First-principles data

compound; space group; case; method; remark; DOS within ~0.4 eV of EF [states/eV per atom]
Au₅Sb₃; Pmm2; neutral Au antisite on the Sb site (Au(Sb)) (site 3 of 3), 32-atom cell; TM; doubtful; 0.344
Nb₅Au₂; I4/mmm; -; vdW-DF2; -; 0.932
Ti8MnCu3; P4/mmm; -; SCAN+rVV10; -; 0.916
RuSn₂; I4/mcm; substitutional Ge on the Sn site (Ge(Sn)), 25% Ge; MS-B86bl; -; 0.639
L12 Pt3In; Pm-3m; Sb substituting for Pt, 1 in 24; r2SCAN+SOC; -; 0.432
AlB2-type ScB₂; -; substitutional Ga on the Sc site (Ga(Sc)), 5.56% Ga; HISS; -; 0.194
Ag2Cu3; P42/m; neutral Ag-on-Cu antisite (next to 6 Ag and 6 Cu), 30-atom cell; HSE; -; 0.226
Mg3La4Zn; P4/mmm; neutral La vacancy (8-fold site), 32-atom cell; DFT-LDA; -; 1.036
Mo; -; substitutional Sr impurity (Sr(Mo)), 6.25% Sr; WC; -; 0.657
Ca2Zn4Ga3Al; C222; In substituting for Ga (5-fold site), 1 in 9; HSE; -; 0.298
Cr6GaGe; Pm-3; -; GGA-PBEsol; -; 0.708
Pd₂Cu₇Al₃; Imm2; -; GGA-PBEsol; -; 0.332